Formula & Space group & System & Method & Remark & Result & measured \\
\hline
Ag$_{5}$SrSe$_{4}$ & Immm & - & LDA & - & density of states within about 0.4 eV of the Fermi energy 0.402 states/eV per atom & - \\
Ni$_{4}$MnSi$_{6}$ & I-42m & - & PBEsol & - & V/N 13.1 Å³ per atom & - \\
Ga$_{2}$ZnSe$_{4}$ & Fd-3m & - & GAM & - & longitudinal wave velocity of the polycrystalline aggregate 3.715 km s⁻¹; polycrystalline transverse sound velocity 1.839 km s⁻¹; Debye temperature derived from elastic moduli 213.0 K & - \\
CdMnMg$_{2}$S$_{2}$Te$_{2}$ & Cm & - & SevenNet-0 (machine-learned potential) & - & enthalpy of formation -0.79 eV per atom & - \\
In$_{2}$Pd$_{7}$Ba$_{3}$ & - & (100) slab, about 14 Å thick (on the ordered crystal's own axes), with Mg for the outermost In & PBEsol & - & calculated E$_{gap}$ 0.00 eV & - \\
FeTeO3F & P21/c & (001) surface, 12.3 Å film & PBEsol+DMFT & not the ground state & largest persistent d-electron local moment in the paramagnet 4.726 μB; largest instantaneous d-shell magnetic moment 4.752 μB & - \\
Sn$_{2}$Al$_{3}$ZnCa$_{3}$ (10-10) & P-62m & 12.6 Å film & r²SCAN+SOC & - & density of states within about 0.2 eV of the Fermi energy 0.358 states/eV per atom & - \\
CuAl2-type NiTa$_{2}$ & I4/mcm & - & LDA & - & calculated E$_{gap}$ 0.00 eV & band gap = 0 eV (C16, a metal, no gap) \\